Within WC, rhombohedral PbHgSe2 [#166] (remark: doubtful: it includes the strain energy of another functional's geometry) is found to have a total-energy difference E − E_P3m1 of 1.21 meV per atom.
Within GFN1-xTB (tight binding), zincblende Si0.5Sn0.5 is found to have a total-energy difference E − E_P3m1 of -10.81 meV per atom.
monoclinic TeAsI [#12] was studied in SCAN (remark: doubtful: it includes the strain energy of another functional's geometry), where its total-energy difference E − E_P3m1 equals -0.28 meV per atom.
Within PBEsol, wurtzite carborundum (starting from the wurtzite structure) is found to have a total-energy difference E − E_P3m1 of 2.86 meV per atom.
tetragonal Ta2CN [#141] was studied in revTPSS (remark: doubtful: it includes the strain energy of another functional's geometry), where its total-energy difference E − E_P3m1 equals -541.6 meV per atom.